Calculations on Zr₂BrCl in R3m (temperature: 900, doping: 20) with a constant relaxation time in r²SCAN with spin-orbit coupling yield a S (n-type, 10²⁰ cm⁻³, 900 K, constant τ) of -52 μV K⁻¹ and a thermopower at 900 K for hole doping of 10²⁰ cm⁻³ within the constant scattering time approximation of -28 μV K⁻¹.